Simulation summary

compound, case, method, remark, result
Mo(110) with one threefold-site O atom per two top-layer Mo atoms (2×1 periodicity), "O atom (bonded to 2 H, and to Mo of the surface) of intact adsorbed H2O, surface coverage 0.89 nm⁻²", r²SCAN ΔSCF on r²SCAN+rVV10 geometries, -, "core-level O 1s binding energy (from the Fermi level, calibrated to one measured line) 533.95 eV"
"hydroxylated monoclinic HfO2(-111), with 2.3 terminal OH and 2.3 bridging OH per nm²", "surface O atom (bonded to H and Hf, and to Si of the adsorbate; 0.3 Å above the adsorbate-free surface's top heavy atom) beside intact adsorbed SiCl4, coverage 0.76 per nm²", r²SCAN ΔSCF on r²SCAN+rVV10 geometries, "its lab check passed, but had no case like this; at best metastable, as a reacted form is lower", "core-level O 1s binding energy (from the vacuum level of the adsorbate-free surface, calibrated to one measured line) 538.26 eV; core-level O 1s binding-energy shift (relative to the substrate's own line) 3.06 eV; initial-state part of the O 1s shift (relative to the substrate's own line) 1.85 eV; final-state (screening) part of the O 1s shift (relative to the substrate's own line) 1.21 eV"
bare a-Al2O3, "surface O atom (bonded to 2 Al, and to Hf of the adsorbate; 0.2 Å above the adsorbate-free surface's top heavy atom; one of 2 alike) beside reacted HfCl4 (split into Cl3Hf (on Al and O) and Cl (on Al)), surface coverage 0.90 nm⁻²", HSE06 ΔSCF on r²SCAN+rVV10 geometries, "its lab check passed, but had no case like this; one small patch, and a learned potential made the glass; other products may be lower", "core-level O 1s binding energy (from the vacuum level of the adsorbate-free surface, calibrated to one measured line) 537.31 eV; core-level O 1s binding-energy shift (relative to the substrate's own line) 0.49 eV"
bare Pnma-NiSi(010) (shortest cell edge along b), "O atom (bonded to C; one of 4 alike) of intact adsorbed Mo(CO)6, surface coverage 0.89 nm⁻²", PBEsol ΔSCF on r²SCAN+rVV10 geometries, "its lab check passed, but had no case like this; the thin slab distorts; the surface is metastable, as it has a lower form; at best metastable, as a reacted form is lower; a bond of the surface opens", "core-level O 1s binding energy (from the Fermi level, calibrated to one measured line) 532.73 eV"
"W(110), with half a layer of O in threefold hollows (2×1)", surface O atom (bonded to 3 W; level with the surface's top heavy atom; one of 8 alike), r²SCAN ΔSCF on r²SCAN+rVV10 geometries, "its lab check passed, but had no case like this", "core-level O 1s binding energy (from the Fermi level, calibrated to one measured line) 530.49 eV"
amorphous InGaZnO4 with 6.9 OH per nm², "surface O atom (bonded to H and In, and to Al of the adsorbate; 0.3 Å above the adsorbate-free surface's top heavy atom) beside the adsorbed product of the step O-AlMe2* + H2O → O-AlMe(OH)* + CH4 (earlier: AlMe3 monomer binds at O-H and loses Me as CH4), coverage 0.86 per nm²", r²SCAN ΔSCF on r²SCAN+rVV10 geometries, "its lab check passed, but had no case like this; one small patch, and a learned potential made the glass; the surface is metastable, as it has a lower form; the product may have lower forms", "core-level O 1s binding energy (from the vacuum level of the adsorbate-free surface, calibrated to one measured line) 536.99 eV; core-level O 1s binding-energy shift (relative to the substrate's own line) 2.45 eV; initial-state part of the O 1s shift (relative to the substrate's own line) 0.64 eV; final-state (screening) part of the O 1s shift (relative to the substrate's own line) 1.81 eV"
amorphous SiO2 with 4.1 OH groups/nm², "surface O atom (bonded to Si, and to Zr of the adsorbate; 0.4 Å below the adsorbate-free surface's top heavy atom; one of 2 alike) beside the adsorbed product of the step O-H* + O-Zr(NMe2)3* → (O)2Zr(NMe2)2* + HNMe2 (earlier: Zr(NMe2)4 binds at O-H and loses NMe2 as HNMe2), surface coverage 0.69 nm⁻²", r²SCAN ΔSCF on r²SCAN+rVV10 geometries, "its lab check passed, but had no case like this; one small patch, and a learned potential made the glass; the surface is metastable, as it has a lower form; the product may have lower forms", "core-level O 1s binding energy (from the vacuum level of the adsorbate-free surface, calibrated to one measured line) 536.71 eV; core-level O 1s binding-energy shift (relative to the substrate's own line) -1.49 eV; initial-state part of the O 1s shift (relative to the substrate's own line) -0.86 eV; final-state (screening) part of the O 1s shift (relative to the substrate's own line) -0.63 eV"
bare Si(100) p(2×2) surface with tilted dimers, "O atom (in OS; bonded to S, and to Si of the surface) of reacted SOCl2 (split into OS (on Si) and 2 × Cl (on Si)), surface coverage 0.85 nm⁻²", r²SCAN ΔSCF on r²SCAN+rVV10 geometries, "its lab check passed, but had no case like this; other products may be lower", "core-level O 1s binding energy (from the vacuum level of the adsorbate-free surface, calibrated to one measured line) 536.35 eV"